Calculated properties

Calculations on a neutral W interstitial in WAs2 [C2/m] (36-atom cell) with PBEsol yield an electronic density of states near the Fermi level (within about 0.4 eV) of 0.430 states/eV per atom.
Calculations on Ru3Ir2Co [P-3m1, no. 164] with PBEsol yield an electronic density of states near the Fermi level (within about 0.4 eV) of 1.082 states/eV per atom, a spin polarisation near the Fermi level of -5.48 %, a polycrystalline shear modulus in the Voigt-Reuss-Hill approximation of 215.9 GPa, a Hill Young's modulus E_H of 532.3 GPa, a single-crystal elastic constant C11 of 669.5 GPa and a single-crystal elastic constant C12 of 194.4 GPa.
With LDA+U, we obtain for the Ba(Ti) defect in Cu3Au-type TiPt3 (1 in 8) (remark: doubtful) an electronic density of states near the Fermi level (within about 0.4 eV) of 0.471 states/eV per atom.
With r2SCAN+SOC, we obtain for the neutral V(Si) defect (site 2 of 2) in Ti10Ge3Si3 [Amm2, no. 38] (32-atom cell) an electronic density of states near the Fermi level (within about 0.4 eV) of 0.773 states/eV per atom.
With HSE06, we obtain for the neutral Fe(Co) defect in TiFeCoGa [F-43m, no. 216] (32-atom cell) an electronic density of states near the Fermi level (within about 0.4 eV) of 0.174 states/eV per atom.
With MGGAC, we obtain for In4N2PAs [P3m1, no. 156] an electronic density of states near the Fermi level (within about 0.4 eV) of 0.075 states/eV per atom.
With r2SCAN+SOC, we obtain for the Ag(Cu) defect (next to 2 Co, 6 Cu and 6 Ti) in Ti4CoCu3 [P4mm, no. 99] (1 in 12) an electronic density of states near the Fermi level (within about 0.4 eV) of 0.848 states/eV per atom.
With r2SCAN, we obtain for YSc5C2 [C2/m] an electronic density of states near the Fermi level (within about 0.4 eV) of 0.972 states/eV per atom, a polycrystalline shear modulus in the Voigt-Reuss-Hill approximation of 46.18 GPa, a Hill Young's modulus E_H of 113.9 GPa, an Y3C–Sc3C mixing energy (Immm endmembers as reference) of 20.92 meV per atom, a VRH Poisson's ratio of 0.233 and a polycrystalline longitudinal elastic wave velocity v_l of 6.221 km/s.
Calculations on BaIrO3 [P63mc, no. 186] with rVV10 yield an electronic density of states near the Fermi level (within about 0.4 eV) of 0.487 states/eV per atom.
With TM, we obtain for a neutral Ni-on-In antisite (next to 6 In, 2 Ni and 6 Rh) in Rh5NiIn6 [P2/m] (24-atom cell) an electronic density of states near the Fermi level (within about 0.4 eV) of 0.526 states/eV per atom.
Calculations on the Zr(Pt) defect in Pt2B [P63/mmc, no. 194] (1 in 16) with r2SCAN yield an electronic density of states near the Fermi level (within about 0.4 eV) of 0.380 states/eV per atom.
Calculations on In substituting for Mg in CaMg2Ir [Cmcm] (1 in 16) with rMS-RPBEl yield an electronic density of states near the Fermi level (within about 0.4 eV) of 0.444 states/eV per atom.
With PBEsol, we obtain for the neutral H(i) defect in Y3PtGa3 [P-1, no. 2] (28-atom cell) an electronic density of states near the Fermi level (within about 0.4 eV) of 0.674 states/eV per atom.
Calculations on the Sn(Ga) defect (9-fold site) in CaAg6Ga4 [P-6m2, no. 187] (1 in 12) with PBEsol yield an electronic density of states near the Fermi level (within about 0.4 eV) of 0.354 states/eV per atom.
With HSE06, we obtain for MoB3 [R-3m, no. 166] an electronic density of states near the Fermi level (within about 0.4 eV) of 0.085 states/eV per atom.
Calculations on the neutral V(Fe) defect (site 1 of 3) in Fe5Co6Ge [Immm, no. 71] (24-atom cell) with r2SCAN yield an electronic density of states near the Fermi level (within about 0.4 eV) of 0.412 states/eV per atom, a spin polarisation near the Fermi level of -19.72 %, a total magnetization of the cell of 44.31 μ_B and a maximum local spin moment of 3.052 μ_B.